[DFT-HSE06] macedonite (O3PbTi), substitutional germanium on the lead site (Ge_Pb), site fraction 1/8 (remark: doubtful: it includes the strain energy of another functional's geometry): ΔE_sub = 0.4 eV
[r2SCAN+D3(BJ)] HfS2SnTe2 (P3m1, no. 156), substitutional chlorine on the tellurium site (Cl_Te) (site 4 of 4), site fraction 1/12: ΔE_sub = -1.3 eV
[DFT-r2SCAN] Pb3SSeTe (C2/m, no. 12), substitutional chlorine on the sulfur site (Cl_S), site fraction 1/6: ΔE_sub = -0.3 eV
[SOGGA] GaNi2Si (P4/mmm, no. 123), substitutional zinc on the nickel site (Zn_Ni), site fraction 1/16 (remark: doubtful: it includes the strain energy of another functional's geometry): ΔE_sub = 2.2 eV
[r2SCAN+SOC] Zr5AgSn3 (P63/mcm), Cd substituting for Ag, 1 in 4 (remark: doubtful: it includes the strain energy of another functional's geometry): ΔE_sub = -0.1 eV
[DFT-HSE06] wurtzite MgTe (P63mc, no. 186), substitutional strontium on the magnesium site (Sr_Mg), site fraction 1/24 (remark: doubtful: it includes the strain energy of another functional's geometry): ΔE_sub = -0.9 eV
[WC] In5PdSc (P4/mmm, no. 123), substitutional tantalum on the scandium site (Ta_Sc), site fraction 1/4 (remark: doubtful: it includes the strain energy of another functional's geometry): ΔE_sub = 3.0 eV
[DFT-HSE06] SnSSe (F-43m), Br substituting for S, 1 in 16 (remark: doubtful: it includes the strain energy of another functional's geometry): ΔE_sub = 0.0 eV
[DFT-HSE06] CaMgY2 (P4mm, no. 99), substitutional zirconium on the calcium site (Zr_Ca), site fraction 1/8: ΔE_sub = 0.9 eV
[r2SCAN+D3(BJ)] Fr2I5Na3 (C2/m, no. 12), substitutional calcium on the sodium site (Ca_Na) (6-fold site), site fraction 1/9 (remark: doubtful: it includes the strain energy of another functional's geometry): ΔE_sub = 1.0 eV
[DFT-HSE06] Ba2CuZn3Sn4 (C222), Al substituting for Sn (site 1 of 3), 1 in 12 (remark: doubtful): ΔE_sub = 0.4 eV
[DFT-HSE06] InSiTe3 (P-31m, no. 162), substitutional gallium on the tellurium site (Ga_Te), site fraction 1/18 (remark: doubtful: it includes the strain energy of another functional's geometry): ΔE_sub = 1.9 eV
[DFT (LDA)] Al5Cu2Ir2Ni (Amm2, no. 38), substitutional silicon on the aluminum site (Si_Al) (next to 6 Al, 6 Cu and 2 Ni), site fraction 1/20 (remark: doubtful: it includes the strain energy of another functional's geometry): ΔE_sub = 0.9 eV
[revTPSS] CHf4N2 (I-4m2, no. 119), substitutional chlorine on the nitrogen site (Cl_N) (site 1 of 2), site fraction 1/10 (remark: doubtful: it includes the strain energy of another functional's geometry): ΔE_sub = 3.6 eV
[r2SCAN-L] Al8Au4CaSi (P4mm, no. 99), substitutional silver on the gold site (Ag_Au) (site 4 of 4), site fraction 1/8 (remark: doubtful: it includes the strain energy of another functional's geometry): ΔE_sub = 1.1 eV
[DFT (LDA)] BaLaMgO6Ru (I-4, no. 82), substitutional cesium on the barium site (Cs_Ba), site fraction 1/4 (remark: not the ground state; doubtful: it includes the strain energy of another functional's geometry): ΔE_sub = 3.8 eV